Formula & Space group & Method & Result \\
\hline
Y2CoRhAl & Imm2 & DFT (r2SCAN) & mean Bader basin volume (Y) 16.0 Å³; mean Bader basin volume (Co) 23.6 Å³; mean Bader basin volume (Rh) 28.2 Å³; mean Bader basin volume (Al) 13.3 Å³ \\
rhombohedral TbOF & - & DFT (r2SCAN) & mean Bader basin volume (Tb) 13.5 Å³; mean Bader basin volume (O) 14.0 Å³; mean Bader basin volume (F) 12.4 Å³ \\
C10H20N2O8 & Pc & r2SCAN+rVV10 & mean Bader basin volume (C) 6.8 Å³; mean Bader basin volume (H) 4.3 Å³; mean Bader basin volume (O) 16.9 Å³; mean Bader basin volume (N) 10.6 Å³ \\
IrCu₂Zn & I4̄m2 & DFT (r2SCAN) & mean Bader basin volume (Ir) 18.3 Å³; mean Bader basin volume (Cu) 10.9 Å³; mean Bader basin volume (Zn) 10.5 Å³ \\
SrCaW₂O₈ & I4̄m2 & DFT (r2SCAN) & mean Bader basin volume (Sr) 16.0 Å³; mean Bader basin volume (Ca) 12.4 Å³; mean Bader basin volume (W) 11.5 Å³; mean Bader basin volume (O) 17.6 Å³ \\
C₁₂H₁₂GdNaO₁₂ & C222₁ & r2SCAN+rVV10 & mean Bader basin volume (Na) 8.7 Å³; mean Bader basin volume (Gd) 13.8 Å³; mean Bader basin volume (H) 4.0 Å³; mean Bader basin volume (C) 8.4 Å³; mean Bader basin volume (O) 16.7 Å³ \\
Cs2KTiF6 & Immm & r2SCAN+U & mean Bader basin volume (Cs) 34.2 Å³; mean Bader basin volume (K) 17.9 Å³; mean Bader basin volume (Ti) 7.9 Å³; mean Bader basin volume (F) 15.8 Å³ \\
LiCaGdSe₃ & C2/m & DFT (r2SCAN) & mean Bader basin volume (Li) 3.9 Å³; mean Bader basin volume (Ca) 14.7 Å³; mean Bader basin volume (Gd) 17.1 Å³; mean Bader basin volume (Se) 37.1 Å³ \\
Pd₉CuBi₂ & P4/mmm & DFT (r2SCAN) & mean Bader basin volume (Pd) 16.2 Å³; mean Bader basin volume (Cu) 11.8 Å³; mean Bader basin volume (Bi) 18.3 Å³ \\
ScAm(BO₃)₂ & R3̄ & DFT (r2SCAN) & mean Bader basin volume (Sc) 8.3 Å³; mean Bader basin volume (Am) 17.9 Å³; mean Bader basin volume (B) 1.6 Å³; mean Bader basin volume (O) 14.2 Å³ \\
La₅SbTe₅ & C2/m & r2SCAN+rVV10 & mean Bader basin volume (La) 24.3 Å³; mean Bader basin volume (Sb) 44.5 Å³; mean Bader basin volume (Te) 47.3 Å³ \\
Y₄Ir₂InGe₄ & C2/m & DFT (r2SCAN) & mean Bader basin volume (Y) 15.8 Å³; mean Bader basin volume (Ir) 23.5 Å³; mean Bader basin volume (In) 29.1 Å³; mean Bader basin volume (Ge) 21.5 Å³ \\